When Ge2SiN4 (Cc, no. 9) is calculated with HSE06@PBE, the theoretical band gap is 4.1 eV.
When HfTaNb2N4 (P3m1, no. 156) is calculated with PET-MAD-S 1.6 (machine-learned potential), the C44 is 191.3 GPa, the Poisson's ratio (Voigt–Reuss–Hill average) is 0.183, the polycrystalline P-wave velocity is 6.881 km s⁻¹, the shear sound speed (polycrystalline) is 4.285 km s⁻¹ and the elastic Debye temperature θD is 630.5 K.